Calculations on the (0001) surface of α-Ga2O3 (space group R-3c) (4.5 Å film) with PBE yield a CBM depth below vacuum of 4.0 eV. Experiment gives Ga2O3 (β) an electron affinity of 4 eV (bulk).
With PBE, we obtain for a (11-20)-oriented rhombohedral Al2CTe surface (space group R3m, rhombohedral) (9.2 Å film) a CBM depth below vacuum of 4.0 eV.
With PBEsol+U, we obtain for a (100)-oriented tetragonal AlVO4 surface (space group I-4m2, tetragonal) (5.5 Å film) a CBM depth below vacuum of 6.1 eV.
Calculations on a (010)-oriented monoclinic BaNCSCl surface (space group P21/m, monoclinic) (4.6 Å film) with r2SCAN yield a CBM depth below vacuum of 2.0 eV.